{"compound": "MnYAs2(100)", "space_group": "P4/nmm, No. 129", "system": "thickness t = 5.8 Å", "method": "MACE-MPA-0 (machine-learned potential)", "γ_surf [J m-2]": 1.1}
{"compound": "cubic Na3PS4(001)", "system": "thickness t = 13.8 Å", "method": "PBE+D3", "conduction band minimum below the vacuum level [eV]": 3.4}
{"compound": "SiP", "system": "neutral P vacancy (site 2 of 3) in a sheet, 36-atom cell", "method": "PBE+D3(BJ)", "remark": "doubtful", "workfunction [eV]": 5.5}
{"compound": "ordered Zr0.25Ti0.75N(010)", "space_group": "C2/m, No. 12", "system": "thickness t = 6.1 Å", "method": "LDA", "average DOS within approximately ±0.2 eV of the Fermi level [states/eV per atom]": 0.507}
{"compound": "AlLiBr4(100)", "space_group": "Cmmm, No. 65", "system": "thickness t = 16.8 Å", "method": "SCAN", "remark": "doubtful: it includes the strain energy of another functional's geometry", "γ_surf [J m-2]": 0.5}
{"compound": "ordered TiSi0.75Ge0.25", "space_group": "P2/m, No. 10", "system": "(001) biaxial strain ε_∥ = -1%, ordered-cell indexing", "method": "PBE", "unit cell dimension a [Å]": 4.330, "b [Å]": 3.616, "lattice constant c [Å]": 7.657}
{"compound": "ilmenite-type NaNbO3", "space_group": "R-3", "measured": "NaNbO3 (orthorhombic, Pbcm): formation enthalpy = -1287 kJ/mol (298 K)", "method": "SevenNet-0 (machine-learned potential)", "formation energy per atom [eV atom⁻¹]": -2.5}
{"compound": "InAg3", "space_group": "P-3m1, No. 164", "system": "neutral silver vacancy defect (next to 9 Ag and 3 In), 36-atom supercell, Ag-rich conditions", "method": "PET-OMat-S (machine-learned potential)", "formation energy [eV]": 0.7}
{"compound": "Ga3AlP4", "space_group": "Amm2", "system": "Sn substituting for Ga (site 2 of 2), 1 in 12", "method": "PBE+D3(BJ)", "remark": "doubtful: it includes the strain energy of another functional's geometry", "substitution energy [eV]": 1.8}
{"compound": "ordered Mg0.5Zn0.5Se(11-20)", "space_group": "P3m1, No. 156", "system": "thickness t = 8.2 Å", "method": "PBEsol", "IP [eV]": 6.1}
{"compound": "antifluorite Mg2Ge", "system": "tin substitutional on germanium, substitution level 1/8", "measured": "undoped Mg2Ge (Fm-3m): band gap = 0.53 eV (300 K, indirect)", "method": "mBJ", "calculated maximum gap around the Fermi energy [eV]": 0.382, "calculated ε(lowest unoccupied) − ε(highest occupied) [eV]": 0.382}
{"compound": "AlPO4(100)", "space_group": "I-4, No. 82", "system": "thickness t = 10.1 Å", "method": "PET-OMat-S (machine-learned potential)", "γ_surf [J m-2]": 1.1}
{"compound": "Cs2PtCl3I3", "space_group": "R3m", "method": "PBE0@PBE", "calculated direct gap E_g,dir [eV]": 2.815}
{"compound": "rhombohedral LaOF", "space_group": "R-3m", "system": "neutral F vacancy, 24-atom cell, from the pure elements", "method": "PBEsol", "formation energy [eV]": 6.3}
{"compound": "Ta3Hf2C5", "space_group": "R-3m, No. 166", "system": "nitrogen substitutional on carbon (site 2 of 3), 6.67% N doping", "method": "PBEsol", "average DOS within approximately ±0.4 eV of the Fermi level [states/eV per atom]": 0.258}
{"compound": "wurtzite AlP", "space_group": "P63mc", "system": "Ga substituting for Al, 1 in 18", "method": "RPBE+D3", "remark": "doubtful: it includes the strain energy of another functional's geometry", "substitution energy [eV]": 0.5}